Crystal; Space group; Method; Main component Vzz of the EFG tensor at O [×10²¹ V/m²]; (Vxx − Vyy)/Vzz at the O site; Absolute value of the nuclear quadrupole coupling constant of oxygen [MHz]; Highest zero-field quadrupole resonance frequency of the O nuclei [MHz]
strontium selenate; I4_1/amd, #141; r2SCAN; 17.4; 0.00; 10.7; 3.22